| compound | space group | system | theory | remark | result |
|---|---|---|---|---|---|
| AlN | - | aluminum-site yttrium adjacent to aluminum-site titanium, charge -1, spin 1, about Cs symmetry, nucleus: Ti with 5 N at 2.04 to 2.69 Å, part of the defect and with the most spin | r²SCAN on HSE06 geometries | transition-metal guests' couplings missed their lab check; the orbital term is left out, and may be large; in a test radical the isotropic part was over 25% off the all-electron value | dipolar hyperfine constant T for ⁴⁷Ti (A∥ = a_iso + 2T) -5.07 MHz |
| rearranged form of amorphous HfO2 with F, then modified (added HF: 3.3 per nm²) | - | recoil ejection of OH from the surface, individual trajectory after a 8.114 eV surface-normal kick toward the vacuum on OH as a whole, linked to the slab by 3 O–Hf bonds, its O located 3.07 Å below the uppermost atom, 1.19 nm² cell at 0 K | r²SCAN molecular dynamics | a learned potential made the glass | net restoring force F acting on the recoiling OH at 77.11 fs 0.31 eV/Å; net restoring force F acting on the recoiling OH at 98.53 fs 0.09 eV/Å |
| pristine GaAs(110) | - | surface Ga atom (bonded to 3 As, and to O of the adsorbate; 0.5 Å below the adsorbate-free surface's top heavy atom) beside reacted H2O2 (split into H2O (on Ga) and O (on As and Ga)), at a coverage of 0.74/nm² | r²SCAN ΔSCF on r²SCAN+rVV10 geometries | its lab check passed, but had no case like this; other products may be lower | Ga 2p3/2 binding energy shift relative to the substrate peak 0.10 eV; ΔBE_initial(Ga 2p3/2) vs. substrate peak -0.24 eV; final-state contribution to the Ga 2p3/2 core-level shift relative to the substrate peak 0.34 eV |
| transition state of the gas-phase protolysis Si(CH3)3(N(CH3)2) + CH3SH → Si(CH3)3(SCH3) + HN(CH3)2 | - | reaction path with spin multiplicity 1 | ωB97X-D3(BJ) | - | breaking Si–N bond length 1.93 angstrom; Mayer bond index of the breaking Si···N bond 0.70; breaking H–S bond length 2.07 angstrom; Mayer bond index of the breaking H···S bond 0.24; incipient Si–S bond distance 2.67 angstrom; Mayer's bond order for the nascent silicon-sulfur bond 0.54 |
| WSi2 | I4/mmm | S migration by the interstitial mechanism, in the fastest direction, within the (001) plane | r²SCAN+rVV10 + harmonic transition-state theory on rescaled r²SCAN geometries and vibrations | not checked against measurements; most of the impurity would be trapped at vacancies, so a measured diffusivity would be lower | common logarithm of the diffusion constant in m² s⁻¹ at 100 °C -20.4; common logarithm of the diffusion constant in m² s⁻¹ at 400 °C -14.1; common logarithm of the diffusion constant in m² s⁻¹ at 800 °C -11.3; effective activation energy of diffusivity, −k_B d(ln D)/d(1/T), at 400 °C 1.03 eV; log₁₀[D₀/(m² s⁻¹)] at 400 °C -6.4 |
| interstitial H in non-crystalline In-W oxide of metal ratio In:W = 5:1 | - | - | DD-PBE0 + transition-state theory with r²SCAN prefactors | a learned potential made the glass; the activation energy is too high, to judge by measurements on In-Ga-Zn oxides | σ_Ea of the defect diffusion coefficient over samples, charge +1, 100 to 400 °C 0.23 eV |
| polar orthorhombic (Pca21) HfO2 with Ag on 6.25% of the cation sites and compensating vacancies on 4.69% of the O sites | - | stress-free, one quasi-random Hf30Ag2O61 cell | HSE06 | not checked against measurements | ε_∞ (mean) 4.38 |
| MoCp2Cl2 adsorbed on Mo(110) precovered with 5.7 CH3 per nm² | - | 1.75 nm² cell | optB88-vdW//rev-vdW-DF2 | the same calculation in rev-vdW-DF2 missed its lab check on clean surfaces; an adsorbed state may be short-lived; it may split as it lands | adsorption energy difference from the bare surface (positive if weaker) 1.90 eV |
| perovskite superlattice with BaTiO₃ and BaZrO₃ layered parallel to the (111) plane | - | 1 and 1 cation planes in turn, stress-free, space group Fm-3m | r²SCAN+rVV10 | not checked against measurements | O-projected weight of the valence band edge 0.99; titanium character of the conduction-band-edge states 0.72; zirconium character of the conduction-band-edge states 0.22 |
| initially bare TiN(100), after adding 8.4 O per nm² | - | one impact of a neutral 25 eV Ar atom, incident along the normal, aimed at a point 0.1 Å from the highest Ti atom, on a line that passes 0.10 Å from Ti at the top and 1.90 Å from O 0.2 Å above the top, slab at 0 K, depths below the host's highest atom, negative above it | r²SCAN molecular dynamics | one trajectory, not a mean | projectile depth d(t = 44.8 fs) -1.54 angstrom; projectile depth d(t = 63.7 fs) -2.15 angstrom; projectile depth d(t = 82 fs) -2.77 angstrom |
| Ti in place of one Mo atom 4.6 Å below the Mo/Si-terminated tetragonal MoSi2(110) surface | - | - | r²SCAN+rVV10 on rescaled rev-vdW-DF2 geometries | the same calculation in rev-vdW-DF2 missed its lab check on pure metals | E_sub (Ti replacing Mo, solid Ti and Mo as references) 0.44 eV |
| amorphous In-Zn-O with In:Zn = 1:5 | - | Zn atom (bonded to 4 O at 1.94 to 2.21 Å), defect-free quenched configuration #4 | r2SCAN | such values missed their lab check; a learned potential made the glass; the sign means little, as η is near 1 | ⁶⁷Zn C_Q 13.9 MHz; EFG asymmetry parameter η 0.98 |
| one adsorbed N atom on the bare (100) surface of MgO | - | - | r²SCAN+rVV10 | - | minimum adatom–O distance in the ground-state adsorption geometry 1.47 angstrom; z_ad − z_top(clean) at the lowest-energy site 1.17 angstrom; atoms-in-molecules (AIM) charge at the lowest-energy site -0.67 e; adatom spin moment magnitude (Hirshfeld) at the preferred adsorption site 0.73 μ_B |
| amorphous In-Ga oxide (In:Ga = 3:1) | - | O atom (neighbours In at 2.11 Å (which has 5 O), In at 2.14 Å (5 O), In at 2.25 Å (5 O), In at 2.55 Å (5 O); 2.35 Å from the defect) at an O vacancy (charge +2; the missing O was bonded to 3 In; nearest metals In at 2.2 Å, In at 2.3 Å, In at 2.4 Å, Ga at 3.6 Å and Ga at 3.8 Å) | LAK with a full core hole on r²SCAN geometries | such values missed their lab check; a learned potential made the glass; includes a lasting rearrangement of the glass | ΔE_onset (O K-edge XAS, relative to the same atom without the defect) -0.01 eV; O K-edge XANES centroid shift (same atom, with defect minus without) -0.14 eV |
| decomposition of adsorbed SiH₃Cl to adsorbed SiH₃ and adsorbed Cl on silicon-terminated NiSi₂(111) with 15.6 preadsorbed silicon atoms per square nanometer | - | periodic surface cell of 1.15 square nanometres | harmonic transition-state theory on r²SCAN+rVV10//rev-vdW-DF2 | the same calculation in rev-vdW-DF2 missed its lab check on clean surfaces' barriers | log₁₀ of the forward rate constant k_f (s⁻¹) at 200 °C 3.9; log₁₀ of the forward rate constant k_f (s⁻¹) at 300 °C 5.4; log₁₀ of the forward rate constant k_f (s⁻¹) at 400 °C 6.3; log10 of the reaction probability per incident gas molecule at 300 °C -7.3 |
| Ti_1 on Au(111) | - | - | transition-state theory on RPBE with r²SCAN+rVV10's prefactor | the same calculation in r2SCAN+rVV10 missed its lab check on barriers; the adatom is metastable, as it's lower once it enters or rearranges the surface; the prefactor is assumed, and may be tenfold off; only a scale, as the barrier is under 3 kT | surface exchange rate per path for the adatom at 250 °C 2.1e+11 s⁻¹; surface exchange rate per path for the adatom at 400 °C 3.8e+11 s⁻¹ |
| Si₄₀C₄₄H₆₀ model of a-SiC:H at 42 at% H | - | reaction Si-Si + HBr → Si-Br + H-Si of one molecule with one Si-Si bond, for cleavage of one typical 2.39 Å bond between the Si under attack (bound to 1 H, 2 C, 1 Si) and the departing Si (bound to 2 C, 2 Si, at 95°, 115° and 130° to that bond) | PBE0-D3(BJ) on r²SCAN+rVV10 geometries | barely checked against measurements; the glass is a bond-switching model; probably about 0.2 eV too low, to judge by coupled cluster on molecules; the highest of 2 saddles | reaction barrier measured from the free molecule and the empty glass 2.22 eV; activation energy relative to the molecule's lowest-energy state next to the bond 1.87 eV |
| hexagonal La₂O₃ | P3̄m1, #164 | oxygen interstitial adjacent to lanthanum-site germanium, charge +2, spin 1/2, about C1 symmetry, nucleus: Ge with 4 O at 1.76 to 1.81 Å, part of the defect, 2.79 Å from the atom with the most spin | r²SCAN on HSE06 geometries | - | ⁷³Ge quadrupolar coupling constant -35.8 MHz; spin-up minus spin-down electron count in the atom's Voronoi cell -0.002 electrons |
| the aqueous cleavage of the Si-H bond of SiH(SiH3)F-H (a cluster model of silicon) by water | - | 3 further explicit waters, in pure water, associative path | ωB97M-V/SMD//B3LYP-D4 | this method missed its lab check | ΔG‡(25 °C, largest rise from reactants or any earlier minimum) 72.9 kJ mol⁻¹; log₁₀(k_TST/s⁻¹) per bond (pure H₂O, 25 °C) 0.0 |
| α-Al₂O₃ | - | aluminum-site magnesium adjacent to aluminum-site gallium, charge +1, spin 1, about C1 symmetry, nucleus: O with 4 Al at 1.87 to 2.01 Å, 2.5 Å from the atom with the most spin | HSE06 | - | ¹⁷O A-tensor eigenvalue of smallest magnitude 2.74 MHz; ¹⁷O A-tensor eigenvalue of intermediate magnitude 2.84 MHz; principal component of A(¹⁷O) with the largest absolute value -28.9 MHz; core-polarization contribution to the ¹⁷O isotropic hyperfine coupling constant 8.75 MHz |
| V_O–H complex near the a-HfO₂/a-SiO₂ interface | - | d_int = 5.5 Å (in a-HfO₂, from interface #1) | HSE06 | one site in one model; the passivant doesn't stay bonded at the defect | spin-only total magnetic moment of the supercell, charge state +3 0.00 μ_B; d(H–O), shortest bond of the H atom, q = +3 1.013 angstrom; intrinsic atomic orbital (IAO) partial charge of H in charge state +3 0.36 e |
| BSG dielectric containing four boron atoms per 15 silicon atoms (represented by Si₃₀B₈O₇₂) | - | reaction Si-O + H2 → Si-H + H-O of one molecule with one Si-O bond, at one 1.63 Å bond picked for a low transition state and for a low product, with the attacked Si bonded to 4 O, and the leaving O to 1 B and 1 Si at an angle of 137° to the bond | r²SCAN+rVV10 | this method missed its lab check on reaction energies; the glass is a bond-switching model | ΔG_rxn (25 °C, each gas at 1 bar) 1.09 eV; ΔG_rxn (400 °C, each gas at 1 bar) 1.57 eV; ΔG_rxn (900 °C, each gas at 1 bar) 2.22 eV |
| PtAl₂ | Fm3̄m, #225 | bismuth diffusion by exchange with a vacancy, substitutional on the Al site, paired with an Al vacancy, chemical potentials limited by the elemental phases or spontaneous vacancy formation, competing compounds neglected | PBEsol on r²SCAN geometries | the same calculation in r2SCAN missed its lab check; diffusion in real samples may be far faster | diffusion activation energy at the equilibrium vacancy concentration under Pt-rich conditions 1.67 eV; diffusion activation energy at the equilibrium vacancy concentration under Al-rich conditions 2.97 eV |
| oxidation of the In–P bond in the InP cluster model In(OH)₂(H₂O)-PH₂ by HO₂⁻ in water | - | 3 additional explicit water molecules, 1 M etchant, stepwise oxidation | ωB97M-V/C-PCM//B3LYP-D4 | this method missed its lab check; includes the metal's uptake of water; the metal may hold too few waters | ΔG(isolated reactants → TS3) at 25 °C with In-P bond breaking and H transfer in TS3 -338.5 kJ mol⁻¹ |
| single adsorbed silver atom on (0001)-oriented ruthenium strained 3% in biaxial tension | - | - | PBEsol | the same calculation in r2SCAN+rVV10 missed its lab check on metal adatoms | adatom binding energy relative to the free atom (negative = bound) -2.979 eV |
| near-interface N vacancy complexed with 2 F atoms at Al₂O₃/GaN(0001) | - | in the GaN, 1.5 Å away from interface 1 with Al₂O₃, gallium face (0001) | r2SCAN | one site in one model; the defect moves or rebonds away from this site; includes a wider rearrangement of the stack; a lower state of another sort isn't counted; not checked against measurements | energy gained on binding 2 isolated fluorine atoms, Fermi level at the VBM of GaN 7.11 eV |
| amorphous phase of In-Ga-Zn-O with 2:1:1 cation stoichiometry | - | Ga atom (bonded to 4 O; 3.25 Å from the defect) at an O vacancy with one H 3.1 Å away (charge -1; as H on metal; the missing O was bonded to 1 Ga and 2 Zn; the metals nearest to the vacant site are Zn at 1.6 Å, Ga at 1.6 Å, Zn at 2.2 Å, Zn at 2.6 Å and In at 3.3 Å) | HSE06 on r²SCAN geometries | such values missed their lab check; a learned potential made the glass; the structure isn't a minimum in HSE06; it may ionize in a larger cell; metals trap two of the electrons, and in HSE06 such forms are almost never as stable as charge +1; the sign means little, as η is near 1 | nuclear quadrupole coupling constant C_Q of ⁷¹Ga 10.3 MHz |
| amorphous In-Zn oxide (In:Zn = 5:1) | - | Zn atom (bonded to 4 O; 3.24 Å from the defect) at interstitial H (charge +1; as a hydroxyl; nearest metals In at 2.5 Å, In at 2.6 Å, In at 2.7 Å, In at 2.8 Å and In at 3.2 Å) | HSE06 on r²SCAN geometries | such values missed their lab check; a learned potential made the glass | ⁶⁷Zn C_Q -14.1 MHz |
| initially bare α-MoO₃(010) with 3.1 × 10¹⁴ O atoms/cm² each replaced by 2 Cl | - | reaction O(surface) + Cl2(g) → 2 Cl(surface) + 1/2 O2(g), in-plane supercell area: 1.29 nm2 | HSE06//r²SCAN+rVV10 | not checked against measurements; a rebuilt layer, which a real surface needn't reach; the slab may be too thin | cumulative average reaction energy up to this coverage, starting from zero 0.68 eV |
| non-crystalline GeO₂ | - | reaction Ge-O + NH3 → Ge-NH2 + H-O of one molecule with one Ge-O bond, bond length 1.76 Å at the one typical bond chosen, Ge–O bonds of the attacked Ge 1.74, 1.75, 1.76, 1.77 Å, leaving O with 2 Ge neighbours at an angle of 126° to the bond | PBE0-D3(BJ) on r²SCAN+rVV10 geometries | a learned potential made the glass | calculated Γ-point band gap of the cell before the molecule is introduced 6.01 eV; calculated E_g(Γ) of the cell in the reactant complex 5.62 eV |
| substrate-free Hf₀.₅Zr₀.₅O₂ film with a thickness of 6 cation layers, cut parallel to the (001) plane of the polar Pca21 crystal | - | polar along c, Hf and Zr alternating plane by plane, 1×2 supercell, 2 OH⁻ added to the positive end and 2 H⁺ added to the negative end of the polarization, 2 La replacing Hf and 1 missing O per 53 Å² cell, dopants placed in the outermost cation layer at the negative end | r²SCAN+rVV10 | this method missed its lab check; includes a rearrangement of a face with the dopants in the middle | segregation energy E_seg relative to the centre of the film (negative if favourable) -0.928 eV per La |
| dissociation of adsorbed Al(CH₃)₂Cl into adsorbed Al(CH₃)₂ and Cl on Co(0001) | - | - | harmonic transition-state theory on rev-vdW-DF2 | this method missed its lab check on barriers; it probably has a faster way to split; only an estimate, as no saddle converged; a reactant or product has no intact minimum; further bonds break past the saddle | log10 k_b (s⁻¹ per site, unit coverages) at 300 °C 0.4 |